Compound & Symmetry & Theory & Remark & ΔEf [eV/atom] \\
\hline
Ga2Se2Te & #71 & HSE06 & - & -0.32 \\
Al5AsSb4 & #160 & PET-OMAD-S (machine-learned potential) & - & -0.16 \\
Sr2H2BrI & P4mm & PBEsol+D3(BJ) & - & -1.79 \\
Al6WTaTi4 & #12 & r2SCAN+SOC & - & -0.35 \\
Ca3BN3 & P4/mmm & MS0 & - & -1.14 \\
RuAg2Br6 & #225 & LDA & not the ground state; doubtful: it includes the strain energy of another functional's geometry & -0.22 \\
KNbS2 & P-6m2 & LDA & - & -1.44 \\
TiZrSe6 & #6 & optB88-vdW & - & -1.00 \\
MgPbSSe & #12 & PBEsol & - & -0.91 \\
W2BiCuO8 & #1 & HSE06 & - & -1.72 \\
SnHgCuLiS4 & #82 & MACE-MPA-0 (machine-learned potential) & - & -0.52 \\
AlGa2AsSb2 & #44 & PET-OMat-S (machine-learned potential) & - & -0.21 \\
MnCdTe2 & #25 & PBEsol & not the ground state & -0.12 \\
Ta3B2 & #127 & PBEsol & - & -0.72 \\
Sn2Fe9Si & #71 & LDA & doubtful: it includes the strain energy of another functional's geometry & -0.09 \\
Ti5AgPt4 & #47 & optB88-vdW & doubtful: it includes the strain energy of another functional's geometry & -0.73 \\
AgCuFr2S3O & #8 & r2SCAN & - & -0.66 \\
KCsH2Cl4 & #97 & r2SCAN+SOC & - & -1.44 \\
CaKCsH4 & #107 & PBEsol+D3(BJ) & - & -0.41 \\
In4ZnP4S & #160 & LDA & doubtful: it includes the strain energy of another functional's geometry & -0.31 \\
In5Ag & #123 & PBEsol & - & 0.00 \\
CuTiHf & #107 & r2SCAN & - & -0.12 \\
Pd2ScSb & #139 & HSE06 & doubtful: it includes the strain energy of another functional's geometry & -1.07 \\
NaRbTeBr4Cl2 & #5 & PBEsol & - & -1.15 \\
RuCa2N2 & #139 & MACE-MPA-0 (machine-learned potential) & - & -0.60 \\
Al3CuNi2 & #65 & LDA & - & -0.57 \\
HgNa2S2 & #139 & LDA & - & -0.81 \\
W3Ti3Ge2Si & #189 & LDA & doubtful: it includes the strain energy of another functional's geometry & -0.43 \\
Al2CuRh & #186 & MACE-MPA-0 (machine-learned potential) & - & -0.58 \\
Ga4InAs2Sb3 & #44 & MACE-MPA-0+D3(BJ) (machine-learned potential) & - & -0.15 \\
SnScMg2 & #123 & rVV10 & - & -0.34 \\
Ga2RhMg3 & #71 & PBEsol & - & -0.34 \\